Computed values

transition-state theory on r2SCAN+rVV10 run on a-SiO2 (4.1 OH/nm²), HfCl4 adsorbed on a full inhibitor layer of CF3COOH (bound by CF3COOH + OH* → C2O2F3* + H2O; 3.4 per nm²), 1.45 nm² surface unit cell, gas-phase pressure of 10 Pa (remark: not checked against measurements; one patch of a glass that a learned potential made; the slab has a lower form; with estimated vibrations) finished: log10 of the equilibrium fractional coverage by the intact molecule, ignoring reactions (250 °C) = -6.7
B3LYP-D4/C-PCM with no outer waters run on aqueous [Ga(C4H5NO2)(OH)(H2O)4]²⁺, octahedral, singlet, ligand bound by 1 carbonyl O, protonated at amide N; ligand, in any protonation state: succinimidate finished: highest harmonic wavenumber = 3811 cm-1
ωB97M-V//PBE0-D3(BJ) run on gas-phase reaction AsH2Me → AsH + CH4 (remark: not checked against measurements; the products need a change of spin) finished: activation enthalpy at 298 K (one step) = 202.1 kJ/mol, Gibbs energy of activation at 298 K and 1 bar (one step) = 200 kJ/mol, Gibbs energy of activation at 500 K and 1 bar (one step) = 199 kJ/mol, Gibbs energy of activation at 700 K and 1 bar (one step) = 199 kJ/mol
rev-vdW-DF2//r2SCAN+rVV10 run on a-HfO2 (6.7 OH/nm²), reaction EtSH → SEt* + H* (by S-H scission; EtSH = ethanethiol), cell footprint 1.19 nm² (remark: not checked against measurements; one patch of a glass that a learned potential made; other bonds change too) finished: reaction energy (from the separated reactants to the adsorbed products, with the surface annealed) = -0.67 eV